When monoclinic Bi3SbSe3 [P2_1/m, no. 11] is calculated with r2SCAN+rVV10 (remark: has imaginary modes), the wavenumber of the most imaginary phonon mode is -20 cm⁻¹ and the largest phonon frequency in the Brillouin zone is 179 cm⁻¹.